DFT results

orthorhombic Ti<sub>2</sub>N<sub>2</sub>S (space group Cmc2<sub>1</sub>, No. 36), [001] axis strained uniaxially by -1% by DFT (r2SCAN) -> ΔE vs. the undeformed cell 0.448 meV per atom, uniaxial stress σ (positive in tension) -0.769 GPa
orthorhombic La<sub>2</sub>YBiTe<sub>2</sub> (space group Imm2, No. 44), [001] axis strained uniaxially by -1.2% by PET-OMat-S (machine-learned potential) -> ΔE vs. the undeformed cell 0.514 meV per atom, uniaxial stress σ (positive in tension) -0.424 GPa